DFT results

crystal  space group  system  theory  result
Li4ZnN2  R-3m, no. 166  (11-20)-oriented surface, slab thickness = 5.4 Å  HSE06  nearest-neighbor distance averaged over all atoms 1.911 Å; film thickness t from the outermost nuclear positions 3.954 Å; smallest interatomic separation 1.815 Å
GaVO4  Cmcm  (110) surface, 9.2 Å film  HSE06  nearest-neighbor distance averaged over all atoms 1.704 Å; film thickness t from the outermost nuclear positions 7.801 Å; smallest interatomic separation 1.601 Å
MoP2  Cmc21, no. 36  (100)-oriented surface, slab thickness = 4.7 Å  r2SCAN  nearest-neighbor distance averaged over all atoms 2.241 Å; film thickness t from the outermost nuclear positions 3.200 Å; smallest interatomic separation 2.154 Å
Pb3Sn2S5  C2/m  (010) surface, 8.2 Å film  HSE06  nearest-neighbor distance averaged over all atoms 2.673 Å; film thickness t from the outermost nuclear positions 6.772 Å; smallest interatomic separation 2.594 Å
La3IrNi2Zn3  -  (10-10) film, about 12 Å thick (on the ordered crystal's own axes), with Sm for the outermost La  PBEsol  nearest-neighbor distance averaged over all atoms 2.680 Å; out-of-plane distance between the outermost atoms 11.08 Å; substituent–host nearest-neighbor distance in the film 2.847 Å
TiRu2Ni3Al4  P4mm, no. 99  (110)-oriented surface, slab thickness = 6.3 Å  r2SCAN  nearest-neighbor distance averaged over all atoms 2.474 Å; film thickness t from the outermost nuclear positions 4.466 Å; smallest interatomic separation 2.348 Å
SrMnSi  P4/nmm, no. 129  (100)-oriented surface, slab thickness = 3.9 Å  PBEsol  nearest-neighbor distance averaged over all atoms 2.550 Å; film thickness t from the outermost nuclear positions 2.296 Å; smallest interatomic separation 2.313 Å
La3Ag2Zn  P4/mmm, no. 123  (110)-oriented surface, slab thickness = 10.6 Å  r2SCAN  nearest-neighbor distance averaged over all atoms 3.141 Å; film thickness t from the outermost nuclear positions 8.194 Å; smallest interatomic separation 3.112 Å
TiTaAlN  P-6m2, no. 187  (11-20)-oriented surface, slab thickness = 7.5 Å  r2SCAN  nearest-neighbor distance averaged over all atoms 2.219 Å; film thickness t from the outermost nuclear positions 6.005 Å; smallest interatomic separation 1.940 Å
Pd2Au2AgCu2  C2/m, no. 12  (001)-oriented surface, slab thickness = 11.8 Å  r2SCAN  nearest-neighbor distance averaged over all atoms 2.616 Å; film thickness t from the outermost nuclear positions 10.63 Å; smallest interatomic separation 2.551 Å
SrCa5Se6  C2/m, no. 12  (010)-oriented surface, slab thickness = 18.9 Å  HSE06  nearest-neighbor distance averaged over all atoms 2.923 Å; film thickness t from the outermost nuclear positions 17.11 Å; smallest interatomic separation 2.853 Å
Mg2GaGe  P21/m  (010) surface, 6.0 Å film  r2SCAN  nearest-neighbor distance averaged over all atoms 2.634 Å; film thickness t from the outermost nuclear positions 4.449 Å; smallest interatomic separation 2.496 Å
RuPt  R-3m, no. 166  (11-20)-oriented surface, slab thickness = 4.1 Å  r2SCAN  nearest-neighbor distance averaged over all atoms 2.591 Å; film thickness t from the outermost nuclear positions 2.704 Å; smallest interatomic separation 2.415 Å
TiVO4  C2/m  (001) surface, 18.5 Å film  HSE06  nearest-neighbor distance averaged over all atoms 1.802 Å; film thickness t from the outermost nuclear positions 18.46 Å; smallest interatomic separation 1.553 Å
MgScPd4Ga2  R-3m  (10-10) surface, 3.8 Å film  r2SCAN  nearest-neighbor distance averaged over all atoms 2.537 Å; film thickness t from the outermost nuclear positions 3.150 Å; smallest interatomic separation 2.443 Å
orthorhombic RuB2  -  (110)-oriented surface, slab thickness = 7.3 Å  r2SCAN  nearest-neighbor distance averaged over all atoms 1.884 Å; film thickness t from the outermost nuclear positions 5.540 Å; smallest interatomic separation 1.732 Å